First-principles data

| Compound | Case | Theory | Remark | Isotropic ²⁹Si hyperfine coupling a [MHz] | Axial ²⁹Si hyperfine coupling b (A∥ = a + 2b) [MHz] |
|---|---|---|---|---|---|
| Si | In_{Si}-Sn_{Si} complex, charge 0, spin 1/2, about C3v symmetry, nucleus: Si with 3 Si at 2.33 to 2.35 Å and 1 In at 2.51 Å, 4.14 Å from the atom with the most spin, mean of 3 alike | r2SCAN on HSE06 geometries | the isotropic part lacks core polarization | -4.40 | -3.70 |